Calculated properties

compound  symmetry  case  theory  remark  log10 of the equilibrium pairing constant (the pairs' concentration over the product of the lone atoms', all per host atom, in dilute solution at 100 °C)  log10 of the equilibrium pairing constant (the pairs' concentration over the product of the lone atoms', all per host atom, in dilute solution at 400 °C)
copper  #225  Ag-B pair (Ag on Cu's site and interstitial B), supercell with 108 lattice sites  RPBE on rescaled r²SCAN geometries  not checked against measurements; the lone B has another site of nearly the same energy; only an order of magnitude, with no vibrational entropy  2.1  1.8